Calculated properties

## (101) face of α-cristobalite (SiO2) bearing 4.9 single silanols (≡Si–OH) per square nanometre, reaction Si-O-H* + SiH(NMe2)3 → Si-O-SiH(NMe2)2* + HNMe2 (next cycle's ligand exchange; following O-H* + SiCl4 → O-SiCl3* + HCl and then O-SiCl3* + H2O → O-SiCl2(OH)* + HCl and then O-SiCl2(OH)* + H2O → O-SiCl(OH)2* + HCl and then O-SiCl(OH)2* + H2O → O-Si(OH)3* + HCl; the grafted Si is bonded to one O of the surface), 1.63 nm² cell
r2SCAN+rVV10 results
remark: this method missed its lab check on barriers
intrinsic activation energy (adsorbed state to transition state): 0.72 eV
ΔE_TS (vs. separated reactants): -0.48 eV
E_a,rev (from adsorbed products): 0.77 eV
overall energy barrier including desorption (largest rise from any state to a subsequent one): 0.72 eV